We ran DFT-PBEsol on H<sub>7</sub>Ti<sub>2</sub>V (Cmcm, No. 63) and found that its net magnetic moment μ is 0.00 μB/atom.
We ran DFT-r2SCAN on Sr4PCl5 (Immm) and found that its net magnetic moment μ is 0.00 μB/atom.
We ran r²SCAN+rVV10 on BrCl<sub>2</sub>CsCu (I4/mcm, No. 140) and found that its net magnetic moment μ is 0.00 μB/atom.
When the rubidium molybdenum chloride Rb3MoCl6 (R-3) is calculated with r²SCAN+U, the net magnetic moment μ is 0.30 μB/atom.
When AlCu<sub>4</sub>Ti<sub>2</sub> (R-3m, No. 166) is calculated with DFT-r2SCAN, the net magnetic moment μ is 0.00 μB/atom.
When Fe(OH)Cl (Cmc21) is calculated with DFT-r2SCAN, the net magnetic moment μ is 0.00 μB/atom.
We ran DFT-r2SCAN on Sc(OH)2Br (P21/m) and found that its net magnetic moment μ is 0.00 μB/atom.
We ran DFT-r2SCAN on Rb2Hg3Te4 (Ibam) and found that its net magnetic moment μ is 0.00 μB/atom.
We ran r²SCANh on Li<sub>3</sub>NbS<sub>4</sub> (I-42m, No. 121) and found that its net magnetic moment μ is 0.00 μB/atom.
We ran DFT-PBE on C<sub>2</sub>Sr (Pa-3, No. 205) and found that its net magnetic moment μ is 0.00 μB/atom.
We ran r²SCAN+U on Cs<sub>2</sub>F<sub>2</sub>FeO<sub>4</sub>S (P2<sub>1</sub>/m, No. 11) (remark: the magnetic order is undecided) and found that its net magnetic moment μ is 0.40 μB/atom.
When Cu<sub>2</sub>GdMg<sub>5</sub> (Immm, No. 71) is calculated with DFT-PBE, the net magnetic moment μ is 0.00 μB/atom.